We ran r2SCAN+rVV10 on single Ga atom on unsupported 1H-phase WSe2 monolayer with one substitutional O at an upper-face Se site (landing site when arriving from above) (remark: this method missed its lab check) and found that its atom height above the monolayer mid-plane is 3.01 Å.
When single Pb atom on unsupported 1H-phase WSe2 monolayer with one substitutional O at an upper-face Se site (initial adsorption site, atom arriving from below) is calculated with r2SCAN+rVV10 (remark: this method missed its lab check), the atom height above the monolayer mid-plane is -4.51 Å.
When one Na atom on free-standing monolayer 1H-MoS2 with one S vacancy in the upper face, at 6% biaxial tension (where it lands from above) is calculated with r2SCAN+rVV10 (remark: this method missed its lab check), the atom height above the monolayer mid-plane is 2.66 Å.
We ran r2SCAN+rVV10 on Ar/1H-WSe2 (one Ar atom, free-standing monolayer, one top-side V_Se) (physisorbed above the sheet, at its energy minimum) and found that its elevation above the sheet's mid-plane is 3.34 Å, its distance to the defect center projected onto the sheet plane is 2.07 Å, its Bader effective charge of Ar is -0.01 e, its shortest distance between the guest Ar and the Se atoms of the sheet is 3.85 Å, its maximum displacement magnitude u_max among sheet atoms is 3.70 Å and its net spin magnetic moment μ_s is 0.00 μB.
When single Sc atom on unsupported 1H-phase MoSe2 monolayer with one substitutional O at an upper-face Se site (at the lowest-energy site) is calculated with r2SCAN+rVV10, the atom height above the monolayer mid-plane is 2.16 Å, the Q_B(Sc) is 1.63 e, the Sc magnetic moment (Hirshfeld) is 0.03 μB, the total spin moment M_tot is 1 μB, the r_min(Sc–O) is 1.84 Å and the r_min(Sc–Se) is 2.65 Å.